DFT results

crystal; symmetry; functional; depth of absorption at 30.4 nm by TDDFT [nm]; depth of absorption at 58.4 nm by TDDFT [nm]; reflectance at 30.4 nm by TDDFT [%]; reflectance at 58.4 nm by TDDFT [%]
wolframite-type magnesium tungstate; P2/c; r2SCAN; 18.1; 7.7; 0.70; 10.32
Fe2MoAl; Fm-3m; r2SCAN; 10.9; 9.9; 1.3; 17.2
IrMgO4; P2_1/c; r2SCAN; 15.1; 6.7; 1.12; 13.2
kalininite (zinc thiochromite); -; r2SCAN; 79.5; 12.2; 0.18; 14.2
TiMoN2; P63/mmc; r2SCAN; 9.9; 5.2; 1.45; 21.3
RhNbSb; F-43m; r2SCAN; 9.9; 14.1; 1.71; 10.06
Al5RhTi; P4/mmm; r2SCAN; 28.7; 36.0; 0.27; 4.7
RuCa3O6; R-3; r2SCAN; 13.4; 10.7; 2.82; 4.37